- Ba2As in I4/mmm: r²SCAN+rVV10 average volume of barium atoms by Bader partitioning 32.6 Å3, average volume of arsenic atoms by Bader partitioning 46.0 Å3